Computed values

tetragonal Zn3FeS4 [No. 121] by PBEsol => density 4.153 g/cm³, mean distance to the nearest neighbour 2.296 Å, lattice constant a 5.342 Å, lattice constant c 10.65 Å, mean distance from the Zn site to its 4 nearest neighbours 2.322 Å
FeZnPb2O6 [R3] by r2SCAN => density 8.362 g/cm³, mean distance to the nearest neighbour 2.055 Å, lattice constant a 5.477 Å, lattice constant c 14.48 Å, mean distance from the Pb site to its 6 nearest neighbours 2.283 Å
L12 PuAl3 by PBEsol (remark: not the ground state) => density 7.197 g/cm³, mean distance to the nearest neighbour 2.982 Å, lattice constant a 4.217 Å, mean distance from the Al site to its 12 nearest neighbours 2.982 Å [expt.: density = 6.862 g/cm³ (cubic, form stable above 1483 K, X-ray density), a = 4.262 Å (Cu3Au type)]
rhombohedral InB2Al4N7 [No. 160] by r2SCAN => density 4.138 g/cm³, mean distance to the nearest neighbour 1.768 Å, lattice constant a 3.019 Å, lattice constant c 52.23 Å, mean distance from the B site to its 4 nearest neighbours 1.744 Å
monoclinic La5ScAs6 [No. 12] by r2SCAN => density 5.824 g/cm³, mean distance to the nearest neighbour 2.974 Å, lattice constant a 7.462 Å, lattice constant b 12.92 Å, lattice constant c 7.460 Å, β of the conventional cell 109.5 °
orthorhombic TiTaCo5Pt [No. 25] by r2SCAN => density 12.37 g/cm³, mean distance to the nearest neighbour 2.522 Å, lattice constant a 3.607 Å, lattice constant b 3.659 Å, lattice constant c 7.308 Å, mean distance from the Ta site to its 12 nearest neighbours 2.586 Å
rhombohedral Ba2ZnSeO6 [No. 166] by HSE06 => density 6.488 g/cm³, mean distance to the nearest neighbour 2.042 Å, lattice constant a 5.704 Å, lattice constant c 28.07 Å, mean distance from the Se site to its 6 nearest neighbours 1.806 Å
tetragonal NbCu2Co [No. 123] by PBEsol => density 9.155 g/cm³, mean distance to the nearest neighbour 2.444 Å, lattice constant a 3.456 Å, lattice constant c 4.235 Å, mean distance from the Cu site to its 12 nearest neighbours 2.637 Å
Ti2VS2Se4 [P3m1] by rev-vdW-DF2 => density 4.705 g/cm³, mean distance to the nearest neighbour 2.501 Å, lattice constant a 3.373 Å, lattice constant c 18.87 Å, mean distance from the Ti site to its 6 nearest neighbours 2.547 Å
hexagonal Ga3O [No. 182] by r2SCAN => density 6.060 g/cm³, mean distance to the nearest neighbour 2.265 Å, lattice constant a 5.620 Å, lattice constant c 4.511 Å, mean distance from the Ga site to its 2 nearest neighbours 2.265 Å
C16H11IO [P1] by HSE06+D3 => density 1.757 g/cm³, mean distance to the nearest neighbour 1.180 Å, lattice constant a 4.100 Å, lattice constant b 6.477 Å, lattice constant c 12.84 Å, mean distance from the I site to its first shell of neighbours 2.079 Å
trigonal vanadium diselenide (VSe2) [No. 164], alternating spin-up and spin-down (10-11) planes by rev-vdW-DF2 => density 5.902 g/cm³, mean distance to the nearest neighbour 2.480 Å
triclinic ordered AgGaS0.5Se1.5 [No. 1], P1 chemical order, 50% hetero-pairs by r2SCAN => density 5.433 g/cm³, mean distance to the nearest neighbour 2.390 Å, lattice constant a 6.961 Å, lattice constant b 7.204 Å, lattice constant c 8.075 Å
monoclinic Y2V2CSi2 [No. 12] by r2SCAN => density 4.879 g/cm³, mean distance to the nearest neighbour 2.281 Å, lattice constant a 10.82 Å, lattice constant b 3.809 Å, lattice constant c 7.070 Å, β of the conventional cell 125.6 °
trigonal Fe2Ga2Se5 [No. 164] by r²SCAN+rVV10 (remark: not the ground state) => density 5.431 g/cm³, mean distance to the nearest neighbour 2.446 Å, lattice constant a 3.795 Å, lattice constant c 15.84 Å, mean distance from the Se site to its first shell of neighbours 2.537 Å
monoclinic ordered In0.5Ga0.5Al2BiSb2 [No. 8] by HSE06 => density 5.334 g/cm³, mean distance to the nearest neighbour 2.690 Å, lattice constant a 23.07 Å, lattice constant b 4.446 Å, lattice constant c 7.707 Å, β of the conventional cell 109.4 °
tetragonal TaMoCo5Rh [No. 123] by r2SCAN => density 11.72 g/cm³, mean distance to the nearest neighbour 2.515 Å, lattice constant a 3.644 Å, lattice constant c 7.198 Å, mean distance from the Rh site to its 12 nearest neighbours 2.612 Å
orthorhombic MgV2O4 [No. 63], alternating spin-up and spin-down (010) planes by r2SCAN => density 4.767 g/cm³, mean distance to the nearest neighbour 1.992 Å [expt.: MgV2O4 (spinel, Fd-3m): density = 4.246 g/cm³ (X-ray density)]
tetragonal K2TeF2Cl4 [No. 139] by HSE06 => density 2.642 g/cm³, mean distance to the nearest neighbour 2.575 Å, lattice constant a 7.264 Å
cubic W3Ni [No. 223] by PBEsol => density 17.54 g/cm³, mean distance to the nearest neighbour 2.507 Å, lattice constant a 4.871 Å, mean distance from the W site to its 14 nearest neighbours 2.830 Å
tetragonal Nb4CoNi3Ge4 [No. 121] by r2SCAN => density 8.750 g/cm³, mean distance to the nearest neighbour 2.466 Å, lattice constant a 5.131 Å, lattice constant c 12.93 Å, mean distance from the Nb site to its 9 nearest neighbours 2.782 Å
RePd6Au2 [C2/m] by PBEsol => density 15.05 g/cm³, mean distance to the nearest neighbour 2.709 Å, lattice constant a 8.755 Å, lattice constant b 3.920 Å, lattice constant c 8.274 Å, β of the conventional cell 108.7 °
Cd3Al2S5Se [R3] by HSE06 => density 3.809 g/cm³, mean distance to the nearest neighbour 2.371 Å, lattice constant a 7.075 Å, lattice constant c 19.02 Å, mean distance from the Cd site to its 4 nearest neighbours 2.567 Å
SnTa2O6 [C2/c] by r2SCAN => density 8.168 g/cm³, mean distance to the nearest neighbour 1.938 Å, lattice constant a 17.29 Å, lattice constant b 4.877 Å, lattice constant c 5.563 Å, β of the conventional cell 91.37 °